HSE06-D3(BJ)//r2SCAN+rVV10 predicts that the etch step (*CH2)SiF(CH3)2 + H2O(g) → *CH3 + SiF(CH3)2(OH)(g) (H2O breaking the last Si-C back bond) on hydroxylated α-cristobalite SiO₂(101) (4.9 OH/nm², single silanols) (1.63 nm² cell) (remark: r2SCAN+rVV10 missed its lab check on barriers) has an activation energy Ea with respect to the adsorbed reactant state of 2.33 eV, a TS energy relative to isolated reactants of 1.69 eV and a reverse activation barrier with respect to the adsorbed final state of 2.85 eV.